Calculated properties

formula	symmetry	case	functional	remark	WF [eV]	observed
MoMnAs (molybdenum manganese arsenide)	No. 216	(110)-oriented surface, 11.9 Å film	r²SCAN+rVV10	doubtful	4.40	-
TiMoSeTe3	No. 12	atomically thin sheet, 1 layer	HSE06	doubtful	5.27	-
MnFeSi (manganese iron silicide)	No. 189	(10-10)-oriented surface, 5.5 Å film	HSE06	-	4.27	-
Sc5Fe intermetallic	No. 12	(100)-oriented surface, 5.1 Å film	PBEsol	-	3.40	-
CoSn4 intermetallic	No. 142	(110)-oriented surface, 6.5 Å film	r2SCAN	doubtful	4.49	-
AlB2-type hafnium diboride (10-11) surface	-	19.2 Å film	r²SCAN+SOC	-	4.29	HfB2 (P6/mmm): work function 3.6 eV (298 K)
Fe2Pd6Ag intermetallic	-	slab model of the (001) surface, about 8 Å thick (on the ordered crystal's own axes), with Ni for the outermost Fe	PBEsol	-	4.86	-
Pd2NiGe4 (palladium nickel germanide)	No. 166	(10-11)-oriented surface, 9.9 Å film	r²SCAN+rVV10	-	4.72	-
Sr2IrGe	Amm2	(110) surface, 9.5 Å film	r2SCAN	-	2.94	-
MgRh4Se8 (magnesium rhodium selenide)	No. 216	(001)-oriented surface, 10.4 Å film	HSE06	-	5.86	-
HfVS2Se2	-	neutral V vacancy in a sheet, 36-atom cell	HSE12	doubtful: this k-mesh is coarse for a metal	6.14	-
Ti2VSe6 (titanium vanadium selenide)	No. 12	atomically thin sheet, 2 layers	HISS	doubtful: this k-mesh is coarse for a metal	6.32	-
Ta2WB2 (tantalum tungsten boride)	-	slab model of the (100) surface, about 12 Å thick (on the ordered crystal's own axes)	TM	-	4.34	-
MnVSb2O8 (100) surface	No. 65	9.7 Å film	r²SCAN+rVV10	-	5.85	-
ScSbSe3	-	Pb substituting for Sb in a sheet, 1 in 4	PBEsol	doubtful	5.77	-
ScPtAgIn intermetallic	No. 216	(110)-oriented surface, 11.6 Å film	HSE06	-	4.14	-